Computed values

[r2SCAN] Zn4Sc5La, (101)-oriented film, about 10 Å thick, orientation given in the ordered crystal's axes, with zirconium in place of the outermost scandium: density of states within about 0.2 eV of the Fermi level = 1.058 states/eV per atom